Simulation summary

According to r2SCAN meta-GGA, AlBiCsH [P3m1] has a lowest zone-center optical phonon frequency (negative if imaginary) of 57.42 cm^-1.

At the DFT (PBEsol) level, CdHgZnSe3 [Imm2] shows a lowest zone-center optical phonon frequency (negative if imaginary) of 26.72 cm^-1.

At the r2SCAN meta-GGA level, Ag₂SSe₃SiZn [Cm] shows a lowest zone-center optical phonon frequency (negative if imaginary) of 40.92 cm^-1.

According to CHGNet 0.3.0+D3(BJ) (machine-learned potential), strontium metavanadate [C2/m] has a lowest zone-center optical phonon frequency (negative if imaginary) of 41.57 cm^-1.

According to r2SCAN meta-GGA, Cu2Al2Se3Te [C2] has a lowest zone-center optical phonon frequency (negative if imaginary) of 63.17 cm^-1, a mean electronic dielectric constant ε∞ of 7.426 and a zero-frequency electronic refractive index (directional average) of 2.725.

At the HSE06 hybrid DFT level, AlCaRhSi₂ [I-4m2] shows a lowest zone-center optical phonon frequency (negative if imaginary) of 134.7 cm^-1.

At the r2SCAN meta-GGA level, MgS₂Zn [I-42d] (under 4 GPa) shows a lowest zone-center optical phonon frequency (negative if imaginary) of 97.15 cm^-1, a mean electronic dielectric constant ε∞ of 4.530, a zero-frequency electronic refractive index (directional average) of 2.128 and a birefringence (ne − no) of 0.015.

At the r2SCAN+rVV10 level, Sn3O4 [P21/c] (+3.6% biaxial strain in the (100) plane, other dimensions held) shows a lowest zone-center optical phonon frequency (negative if imaginary) of 73.81 cm^-1.